Calculated properties

When trigonal Cd2Zn2SeTe3 (P3m1) is calculated with r2SCAN, the effective mass of electrons is 0.11 m_e. When orthorhombic Ti-Hg compound TiHg (Pmma) is calculated with PBEsol+DMFT, the long-time d-shell moment in the paramagnet (maximum over sites) is 0.728 μ_B, the maximum instantaneous local moment of a d shell is 1.847 μ_B and the quasiparticle mass enhancement is 1.800. When SrZnC2O6 (R-3) is calculated with PBEsol, the V/N is 11.5 Å^3/atom. We ran MS2 on tetragonal tin lead silicide (Sn2PbSi) (I-42d) and found that its DOS near EF (about ±0.4 eV) is 0.090 states/eV per atom. We ran PET-MAD-S 1.6 (machine-learned potential) on cubic Ta-Mo compound TaMo2 (Fd-3m) and found that its minimum optical phonon frequency ω_min at the Γ point (imaginary modes negative) is 137.6 cm^-1. When CoPd3Si8 (Cmmm) is calculated with r2SCAN, the volumetric mass density is 5.593 g cm⁻³, the average nearest-neighbor distance is 2.374 Å, the cell length a is 7.945 Å, the b lattice parameter is 11.45 Å, the unit-cell edge length c is 3.935 Å and the average distance from the Pd site to its 8 nearest neighbors is 2.477 Å. When rhombohedral Ca-Ru-Cu compound CaRuCu2 (R3m) is calculated with HISS, the V/N is 19.0 Å^3/atom. When orthorhombic scandium silicide (ScSi) (Pnma) (at the lattice parameters of TiSi) is calculated with TPSS, the DOS near EF (about ±0.2 eV) is 0.532 states/eV per atom. We ran PET-MAD-S 1.6 (machine-learned potential) on rhombohedral lead cadmium tin sulfide (Pb2CdSn2S5) (R-3m) ((0001) biaxial strain, ε = -0.75%) and found that its energy relative to the unstrained structure is 0.692 meV atom⁻¹ and its mean biaxial stress (tension positive) is -0.602 GPa. When GaBN2 (P-4m2) is calculated with PET-OMAD-S (machine-learned potential), the θD^el is 910.2 K. When rhombohedral zinc chromium fluoride (ZnCrF6) (R-3) (+2.4% [0001] uniaxial strain) is calculated with HSE06, the calculated E_gap is 3.16 eV. When orthorhombic ordered Zr0.5Ti0.5Si (Amm2) is calculated with SevenNet-l3i5 (machine-learned potential), the heat of formation is -0.83 eV per atom. When trigonal rubidium yttrium tin bromide (RbYSnBr6) (P312) is calculated with r2SCAN (remark: doubtful), the hole effective mass (harmonic mean over directions) is 4.476 m_e. We ran SG4 on tetragonal Mg-Sc-Cu compound Mg2ScCu3 (P4/mmm) (at the lattice parameters of Mg2ScPd3) and found that its DOS near EF (about ±0.2 eV) is 0.419 states/eV per atom. When monoclinic Fe-Ir-Rh-Au compound Fe6IrRh2Au3 (C2/m) is calculated with PET-OMat-S (machine-learned potential), the S-wave velocity of the polycrystalline material is 2.363 km/s and the θD^el is 324.7 K. When Al4As3Sb (P-4m2) is calculated with GFN1-xTB (tight binding), the V/N is 22.6 Å^3/atom. We ran PBEsol on hexagonal Zr3Ti3Ge2As (P-62m) ((0001) biaxial strain, ε = -1%) and found that its minimum optical phonon frequency ω_min at the Γ point (imaginary modes negative) is 141.3 cm^-1. We ran HSE06 on KNbO3 (P4mm) (remark: doubtful: two programs disagree under PBEsol) and found that its minimum optical phonon frequency ω_min at the Γ point (imaginary modes negative) is -122.8 cm^-1. When tetragonal magnesium lead zinc selenide (Mg2PbZnSe4) (I-42m) is calculated with rSCAN (remark: doubtful: it includes the strain energy of another functional's geometry), the heat of formation is -1.01 eV per atom. We ran r2SCAN on Mg2InAl3O8 (R-3m) and found that its hole effective mass (harmonic mean over directions) is 1.759 m_e. We ran rSCAN on tetragonal YRuPO (P4/nmm) and found that its calculated E_gap is 0.00 eV. When LiAu2BiCl6 (R-3) is calculated with r²SCAN+D4, the hole effective mass (harmonic mean over directions) is 1.751 m_e. We ran PBEsol on L12 TaIr3 (Pm-3m) and found that its dimensionless electron–phonon coupling λel-ph is 0.202 and its electron mean free path λ (300 K) is 19.33 nm. When cubic sodium barium arsenide (NaBaAs) (F-43m) is calculated with r2SCAN, the average ε∞ is 6.021, the directionally averaged long-wavelength refractive index is 2.454 and the signed birefringence (nε − nω) is 0.000.